First-principles data

magnesium manganese germanide (MgMn6Ge6) [P6/mmm, #191] by PET-OMat-S (machine-learned potential) → formation enthalpy -0.19 eV/atom
magnesium zinc cadmium oxide (MgZn2Cd3O6) [Cm, #8] by SevenNet-0 (machine-learned potential) → formation enthalpy -1.45 eV/atom